DFT results

Ti(N(CH3)2) adsorbed on Si/Ti-terminated C54-TiSi2(131) (axes a < b < c) / rev-vdW-DF2 / closest Ti(ads)–Si(surf) contact: 2.31 angstrom / d_min(Ti_ads-Ti_surf): 2.94 angstrom / closest C(ads)–Ti(surf) contact: 2.57 angstrom / closest H(ads)–Ti(surf) contact: 2.15 angstrom / closest N(ads)–Ti(surf) contact: 2.16 angstrom / internal Ti-N bond length of the adsorbate: 2.09 angstrom
TiBr4 on bare NiSi(010), Miller indices referred to the Pnma cell with b as the short axis, associative (non-dissociative) adsorption at 0.89 nm⁻² / r2SCAN+rVV10 (remark: the thin slab distorts; the surface is metastable, as it has a lower form; at best metastable, as a reacted form is lower in r2SCAN+rVV10) / shortest bond length between an Ti atom of the adsorbate and an Si atom of the surface: 2.58 angstrom / shortest bond length between an Br atom of the adsorbate and an Ni atom of the surface: 2.42 angstrom / shortest bond length between an Br atom of the adsorbate and an Si atom of the surface: 2.37 angstrom / largest Br-Ti bond length change upon adsorption: 0.368 angstrom